r2SCAN+U run on (010)-oriented kotoite-type manganese orthoborate surface, outermost layer O, subsurface B, 2 O and 3 Mn, from the bulk band edges finished: ionization potential = 6.41 eV
r2SCAN+U+rVV10 run on cesium hexachlorotungstate(V) (C2/c, monoclinic), (133) face, outermost layer 2 Cl (out of CsWCl₆), subsurface CsWCl₄ (out of CsWCl₆) and CsWCl₆, from the bulk band edges finished: ionization potential = 6.79 eV
DFT-r2SCAN run on (100)-oriented La₂CuSbS₅ surface (Ima2, orthorhombic), outermost layer a half layer of LaSbS, subsurface 2 S, from the bulk band edges finished: ionization potential = 4.84 eV
DFT-HSE06 run on (0001)-oriented Fe₂BP₃O₁₂ surface (P6₃/m, hexagonal), outermost layer Fe, subsurface 3 O, from the bulk band edges finished: ionization potential = 6.99 eV
DFT-HSE06 run on (102)-oriented α-tungstia surface (P4/ncc, tetragonal), outermost layer O, subsurface O and W, from the bulk band edges finished: ionization potential = 9.92 eV
r2SCAN+U run on Mg₂TiO₂(BO₃) (Pbam, orthorhombic), (100) face, outermost layer a half layer of Mg, subsurface 2 O, O, 2 O, B, Ti, Ti, B, 2 O, O, 2 O, 4 Mg and 2 O, from the bulk band edges finished: ionization potential = 3.68 eV
DFT-HSE06 run on (11-20)-oriented Na₂OsO₄ surface (P-62m, hexagonal), outermost layer 2 Na, subsurface 2 O, from the bulk band edges finished: ionization potential = 4.42 eV
r2SCAN+U run on rock-salt MnO (Fm-3m), (100) surface, ending in MnO over MnO, from the bulk band edges finished: ionization potential = 4.26 eV